1. galena (PbS) (Fm-3m): DFT (PBEsol) isotropic aggregate VP 3.671 km s⁻¹, polycrystalline shear wave velocity 2.068 km s⁻¹, Debye temperature from elastic constants 232.2 K; vs experiment: longitudinal speed of sound 3450 m/s (300 K, ultrasonic pulse-echo), transverse speed of sound 1900 m/s (300 K, ultrasonic pulse-echo), Debye temperature 227 K (200 K, calorimetric)